| Formula | Symmetry | System | Functional | Remark | Result |
|---|---|---|---|---|---|
| cubic dysprosia | - | Ta in an interstitial position (Ta$_{\mathrm{i}}$) | G₀W₀@r2SCAN + r2SCAN relaxation energies | a lower state may be missing; spin-orbit coupling matters here, and is left out; less sure for a partly filled d or f shell; the host's gap may be too narrow; not converged with the cell's size; not checked against measurements | transition level above valence band (0/-1) 5.20 eV |
| platinum (Pt) | Fm$\bar{3}$m | suspended 0.46 nm diameter [110]-oriented nanowire, 3 atoms per repeat | RPBE on rescaled PBEsol geometries | this method missed its lab check on elements' work functions | work function 5.08 eV |
| amorphous oxide of In and Ga in the atomic ratio 1:5 | - | O atom (bonded to 3 Ga; 3.37 Å from the defect) at an O vacancy holding two H (charge +2; as one H on metal and a hydroxyl; the missing O was bonded to 1 In and 3 Ga; nearest metals Ga at 1.9 Å, Ga at 2.2 Å, Ga at 2.3 Å, In at 2.5 Å and Ga at 3.6 Å) | HSE06 on r2SCAN geometries | such values missed their lab check; a learned potential made the glass | quadrupole coupling C_Q of ¹⁷O 6.08 MHz |
| amorphous InGaZnO4 | - | O atom (bonded to 2 In and 1 Ga; 3.18 Å from the defect) at interstitial H (charge -1; as a hydroxyl; nearest metals Zn at 2.2 Å, Ga at 2.2 Å, Ga at 2.6 Å, Zn at 2.8 Å and In at 3.1 Å) | HSE06 on r2SCAN geometries | such values missed their lab check; a learned potential made the glass; metals trap two of the electrons, and in HSE06 such forms are almost never as stable as charge +1; includes a lasting rearrangement of the glass | quadrupole coupling C_Q of ¹⁷O 5.55 MHz |
| amorphous ZrF4 | - | reaction Zr* + 4 F* + SiCl4(g) → Zr vacancy + ZrF3Cl(g) + SiFCl3(g) at a top Zr atom (originally bonded to 6 F), 1.39 nm² cell | rev-vdW-DF2//r2SCAN+rVV10 | r2SCAN+rVV10 missed its lab check on which materials etch; one site of one small amorphous model | overall reaction energy per atom removed 2.14 eV |
| CCl$_2$I⁻ + F dissociation channel of electron attachment to an isolated CFCl$_2$I molecule | - | - | r2SCAN-D4//ωB97X-D3(BJ) | not checked against measurements | thermochemical threshold energy at 0 K 2.16 eV |
| Rh(EtCp)(cod) adsorbed on Rh(111) precovered with 1.3 (EtCp) per nm² | - | 1.57 nm² cell, cod: 1,5-cyclooctadiene | r2SCAN+rVV10//rev-vdW-DF2 | the same calculation in rev-vdW-DF2 missed its lab check on clean surfaces; the slab's lower magnetic state isn't used | adsorption energy (negative if bound) -1.59 eV; change in adsorption energy from the clean surface (positive if weaker) 0.37 eV |
| substitutional Mn (Si site) at the (110) twin boundary of NiSi in the MnP structure | - | 2.94 solute atoms per nm² | DFT-LDA | - | magnetic moment of the Mn solute 3.19 μB |
| rutile germania | P4$_2$/mnm | Hf-on-Ge substitution (HfGe), neutral, 1e20 defects/cm³, averaged over directions | HSE06 (partly with r2SCAN force constants) + T-matrix and Boltzmann transport | the same calculation in r2SCAN missed its lab check | lattice thermal conductivity at 200 K 56.1 W/(m K); lattice thermal conductivity at 400 K 28.3 W/(m K); lattice thermal conductivity at 600 K 19.1 W/(m K) |
| TS1 (Hf(OH)$_3$-OHf(OH)$_3$ + HBr, Hf–O cleavage, HfO$_2$ cluster model, aq.) | - | 3 further explicit waters, etchant at 1 mol/L, its parts already together, a path on which the metal first binds the new group; at this point: Hf-Br forms | ωB97M-V/SMD//B3LYP-D4 | - | Hf-O Wiberg bond order (bond to the leaving group) 0.54; intrinsic atomic orbital charge on the central Hf 1.77 e; intrinsic atomic orbital charge on the leaving O -0.81 e; Hf-Br Wiberg bond order (forming bond) 0.11 |
| β-Si$_3$N$_4$(0001) surface terminated with 6.0 OH nm⁻² and 6.0 NH nm⁻² | - | trichloro(cyclopentadienyl)hafnium adsorbed, 1.50 nm² cell | HSE06-D3(BJ)//r2SCAN+rVV10 | not checked against measurements; includes a surface proton's move; the slab has a lower form | molecular adsorption energy (negative if bound) -1.31 eV |
| perovskite SrTiO3 with 1 Hf for Ti in 4 formula units | - | (001) film clamped to the lattice of SrMoO3, space group P1 | r2SCAN+rVV10 | not checked against measurements; for one orientation of the dopants | share of O in the valence band edge 0.97; share of Ti in the conduction band edge 0.90; share of O in the conduction band edge 0.08 |
| zircon-type hafnium silicate | - | La-on-Si substitution (LaSi) | DD-RSH-CAM | this method missed its lab check | highest stable charge 3 e; lowest stable charge -1 e |
| bixbyite indium(III) oxide | Ia$\bar{3}$ | complex of an O interstitial and a Ti-on-In substitution (O$_{\mathrm{i}}$–Ti$_{\mathrm{In}}$), charge 0, spin 1/2, on the In site with 6 O at a mean 2.19 Å, about C1 symmetry | r2SCAN on HSE06 geometries | this charge is never the stable one | net spin on all the In atoms -0.01 electrons; net spin on all the O atoms 1.05 electrons; net spin on all the Ti atoms -0.04 electrons |
| bare (0001) face of ruthenium | - | reaction butanal → C4H7O* + H* (by C-H scission), 1.01 nm² cell | r2SCAN+rVV10 | - | Bader charge of the reacting Ru atom at the transition state 0.09 e; Bader charge of the reacting C atom at the transition state -0.08 e; Bader charge of the reacting H atom at the transition state -0.06 e |
| (2×1)-reconstructed Si(100) surface with each dimer atom capped by one H | - | Si atom (in C4H13N2Si; bonded to H and 2 N, and to Si of the surface) of the adsorbed product of the step Si-H* + SiH(NMe2)3 → Si-SiH(NMe2)2* + HNMe2, coverage 0.85 per nm² | HSE06 ΔSCF on r2SCAN+rVV10 geometries | its lab check passed, but had no case like this; the product may have lower forms | core-level Si 2p3/2 binding energy (from the vacuum level of the adsorbate-free surface, calibrated to one measured line) 105.02 eV; core-level Si 2p3/2 binding-energy shift (relative to the substrate's own line) 1.10 eV |
| pre-reaction complex for the gas-phase abstraction reaction Al(CH$_3$)$_3$ + H → Al(CH$_2$)(CH$_3$)$_2$ + H$_2$ | - | doublet | ωB97M-V//ωB97X-D3(BJ) | not checked against measurements | enthalpy at 298 K relative to the separated reactants -30.9 kJ/mol |
| Ru(C$_2$H$_4$)(CO)$_3$ → Ru(CO)$_3$ + C$_2$H$_4$ (gas phase) | - | - | r2SCAN-D4//ωB97X-D3(BJ) | not checked against measurements | bond dissociation energy at 0 K 1.60 eV |
| silanol-terminated SiO$_2$ (α-cristobalite, (101) face) with 4.9 single ≡Si–OH sites per nm² | - | N atom (in C11H24N3Zr; bonded to 2 C and Zr; accepting an H bond from O; one of 2 alike) of reacted ZrCp(NMe2)3 (turned into C11H24N3Zr (with H from the slab, on O)), coverage 0.61 per nm² | r2SCAN ΔSCF on r2SCAN+rVV10 geometries | its lab check passed, but had no case like this; other products may be lower | core-level N 1s binding energy (from the vacuum level of the adsorbate-free surface, calibrated to one measured line) 403.05 eV |
| 4H-SiC | P63mc | Cu on Si's site, 4H polytype, charge 0, spin 3/2, on the hexagonal site of Si, about C3v symmetry, nucleus: C with 4 Si at 1.88 to 1.89 Å, 4.75 Å from the atom with the most spin, mean of 3 alike | r2SCAN on HSE06 geometries | in a test radical the isotropic part was over 25% off the all-electron value | isotropic ¹³C hyperfine coupling a 4.61 MHz; axial ¹³C hyperfine coupling b (A∥ = a + 2b) 1.33 MHz |
| adsorbate-free Mo (110) facet | - | surface Mo atom (bonded to 10 Mo, and to 2 F and N of the adsorbate; 0.1 Å above the adsorbate-free surface's top heavy atom) beside reacted NF3 (split into N (on Mo) and 3 × F (on Mo)), coverage 0.89 per nm² | PBEsol ΔSCF on r2SCAN+rVV10 geometries | its lab check passed, but had no case like this; other products may be lower | core-level Mo 3d5/2 binding energy (from the Fermi level, calibrated to one measured line) 228.13 eV; core-level Mo 3d5/2 binding-energy shift (relative to the substrate's own line) 0.23 eV |
| otherwise bare Si(001)-2×1 with one P atom in the nearest like top site that isn't bonded to the site | - | reaction PH2* → PH* + H* (decomposition of an adsorbed fragment; the group's H moves to a surface Si atom that is two bonds from its site, and its P atom bonds to a surface Si atom that is bonded to its site) at the two atoms of one dimer (Si-PH2 and Si-H), 2.36 nm² cell | HSE06-D3(BJ)//r2SCAN+rVV10 | not checked against measurements; a bare dimer is flat rather than buckled in some state; its electronic state is in doubt | reaction energy -0.16 eV |
| sinoite (disilicon dinitride oxide) | - | complex of the Si vacancy and a F-on-O substitution (VSi–FO), charge -3 | r2SCAN meta-GGA | such values missed their lab check; the frozen core may make Si's shifts 10 to 20% too large | initial-state Si 2p binding-energy shift from the perfect crystal (one atom 2.4 Å from the defect's centre) -1.30 eV; initial-state Si 2p binding-energy shift from the perfect crystal (one atom 3.0 Å from the defect's centre) -2.89 eV; initial-state Si 2p binding-energy shift from the perfect crystal (one atom 3.2 Å from the defect's centre) -2.87 eV; initial-state Si 2p binding-energy shift from the perfect crystal (mean over 2 atoms 3.3 Å from the defect's centre) -2.88 eV; initial-state Si 2p binding-energy shift from the perfect crystal (one atom 3.4 Å from the defect's centre) -2.90 eV; initial-state Si 2p binding-energy shift from the perfect crystal (one atom 3.6 Å from the defect's centre) -2.82 eV |
| magnesium oxide (MgO) | Fm$\bar{3}$m | In-on-Mg substitution (InMg), charge +1 | HSE06 hybrid DFT | - | on-site force constant of In (in any direction) 22.8 eV/Å² |